Computed values

At the rev-vdW-DF2//r²SCAN+rVV10 level, RuO4 adsorbed on amorphous MoO₃ with 4.1 × 10¹⁴ OH/cm² (model of Mo native oxide) (supercell area of 1.46 nm²) (remark: not checked against measurements; one patch of a glass that a learned potential made) shows an energy change on adsorption of the intact molecule (negative if bound) of -0.35 eV.
According to rev-vdW-DF2//r²SCAN+rVV10, HfI4 adsorbed on amorphous Al₂O₃ with 7.2 OH/nm² (supercell area of 1.11 nm²) (remark: not checked against measurements; includes a surface proton's move; one patch of a glass that a learned potential made; the slab has a lower form) has an energy change on adsorption of the intact molecule (negative if bound) of -1.97 eV.